First-principles data

Q: What does SevenNet-l3i5 (machine-learned potential) give for Mg<sub>4</sub>MnPd<sub>5</sub> in No. 123 (remark: not the ground state; without LO-TO splitting)?
A: The highest Γ-point phonon frequency is 289 1/cm.

Task: estimate the PET-MAD-S 1.6 (machine-learned potential) result for CdScAlSe<sub>2</sub>Te<sub>2</sub> in No. 5 (remark: without LO-TO splitting).
Answer: highest Γ-point phonon frequency 340 1/cm

Task: estimate the DFT-PBEsol result for Mg<sub>3</sub>Al<sub>2</sub>S<sub>6</sub> in No. 146 (remark: without LO-TO splitting).
Answer: highest Γ-point phonon frequency 427 1/cm

Q: What does PET-OMat-S (machine-learned potential) give for NiCu<sub>4</sub>Ag<sub>2</sub>In<sub>2</sub> in No. 12 (remark: without LO-TO splitting)?
A: The highest Γ-point phonon frequency is 207 1/cm.